Computed values

Cu$_3$TmI$_3$Cl$_3$ (space group C2/m) was studied in r2SCAN, where its mass per unit volume equals 4.75 g cm⁻³ and its energy above the convex hull of competing phases equals 19 meV atom⁻¹.

ZnTeO$_4$ (space group Pbcn) was studied in r2SCAN+rVV10, where its mass per unit volume equals 6.42 g cm⁻³, its energy above the convex hull of competing phases equals -30 meV atom⁻¹ and its E$_{coh}$ equals 3.91 eV per atom.

LiBTeO5 (space group P-1) was studied in r2SCAN, where its bulk modulus equals 139 GPa.

Within r2SCAN+rVV10, the (130) surface of CdThSe3 (space group Cmcm) is found to have an E$_{vac}$ − E$_{VBM}$ of 4.89 eV.

Within r2SCAN, Mo$_4$P$_5$ (space group I4$_1$md) is found to have a mass per unit volume of 6.74 g cm⁻³, an energy above the convex hull of competing phases of 158 meV atom⁻¹, an E$_{coh}$ of 4.88 eV per atom and a DOS(E$_F$) of 0.41 per eV per atom.

Hf$_4$Sc$_8$KC$_9$Cl$_6$ (space group C2/m) was studied in r2SCAN, where its magnetic moment per atom equals 0.00 μB per atom.

Within r2SCAN, Hg$_2$Ag$_2$SiSeS$_4$ (space group P1) is found to have an average volume per atom of 23.7 A^3/atom.

Within r2SCAN, a neutral vacant N site in GaCaN (space group P4/nmm) (N-rich) is found to have an E$_f$ of 1.42 eV.

Within r2SCAN, a (30$\bar{1}$)-oriented surface of Rh$_5$Os$_2$Ta$_4$Hf$_2$Sb$_5$Te$_2$ (space group C2) is found to have a γ$_{surf}$ of 1.66 J m⁻².

Ru$_4$CdPb$_3$O$_{14}$ (space group R$\bar{3}$m) was studied in r2SCAN (remark: the magnetic order is undecided), where its max. atomic moment equals 1.08 Bohr magnetons, its saturation magnetization equals 0.00 T and its absolute value of the spin polarization at E$_F$ equals 0.00 %.

A (130)-oriented surface of Ti$_4$SiN$_2$ (space group Cmcm) was studied in r2SCAN, where its work function φ equals 3.83 eV.

Within r2SCAN, the (001) surface of BaMgCdTe3 (space group Cmcm) is found to have an E$_{vac}$ − E$_{VBM}$ of 5.28 eV.

Li4Ho3ScTe8 (space group P-3m1) was studied in r2SCAN+rVV10, where its enthalpy of formation equals -1.48 eV per atom.

Within r2SCAN, PtNi$_2$Hf (space group P4/mmm) is found to have an enthalpy of formation of -0.74 eV per atom.

Within r2SCAN, calciolangbeinite (K$_2$Ca$_2$S$_3$O$_{12}$) (space group P2$_1$2$_1$2$_1$) is found to have a mass per unit volume of 2.71 g cm⁻³, an energy above the convex hull of competing phases of 6 meV atom⁻¹ and an E$_{coh}$ of 4.83 eV per atom. In the lab, it shows a density of 2.686 g/cm³ (calcium langbeinite, orthorhombic, low-temperature phase, below 184 C, X-ray).

Within band alignment (HSE06, as a correction to r2SCAN+rVV10), a (01$\bar{1}$2)-oriented surface of MgSnF$_6$ (magnesium hexafluorostannate) (space group R$\bar{3}$) (against: Si) is found to have a HSE06 electron injection barrier from silicon at the most stable face of -0.40 eV, a HSE06 hole injection barrier from silicon at the most stable surface of 7.09 eV and a HSE06 limiting injection barrier from Si of -0.40 eV.

BiAsO4 (space group P21/c) was studied in r2SCAN, where its enthalpy of formation equals -1.43 eV per atom. In experiments on BiAsO4 (phase not stated), the formation enthalpy is -795.21 kJ/mol (298.15 K).

HfTe$_2$ (hafnium ditelluride) (space group P$\bar{3}$m1) was studied in optB86b-vdW, where its energy of exfoliation equals 25.2 meV Å⁻².

Re$_2$W$_3$Ta$_2$Lu$_2$ (space group I4/mmm) was studied in r2SCAN+rVV10, where its average volume per atom equals 18.2 A^3/atom.

A (001)-oriented surface of AuMn$_2$LaTe$_2$O$_{12}$ (space group P$\bar{1}$) (on: cation) was studied in r2SCAN+U, where its E$_{ads}$(H$_2$O) on a metal or metalloid ion equals -1.32 eV, its E$_{ads}$(NH$_3$) on a metal or metalloid ion equals -2.11 eV and its cation-site adsorption energy of H$_2$O relative to that of NH$_3$ equals 0.79 eV.

Os$_3$WTi$_2$ (space group P$\bar{3}$m1) was studied in r2SCAN, where its mass per unit volume equals 15.93 g cm⁻³, its energy above the convex hull of competing phases equals 148 meV atom⁻¹, its E$_{coh}$ equals 7.35 eV per atom and its DOS(E$_F$) equals 0.82 per eV per atom.

Within r2SCAN, a H interstitial defect in CuPd$_3$La$_4$ (space group Pmm2) (remark: in a cell of 16 atoms) is found to have a H–host binding energy for a single guest atom of 0.82 eV and a lattice volume expansion due to a single hydrogen interstitial of -0.3 Å³.

A (100)-oriented surface of beta-silver(I) molybdate was studied in r2SCAN (remark: may be polar), where its γ$_{surf}$ equals 0.84 J m⁻².

Within HSE06, SnMn$_6$O$_8$ (space group Fm$\bar{3}$m) is found to have a magnetic moment per atom of 0.00 μB per atom.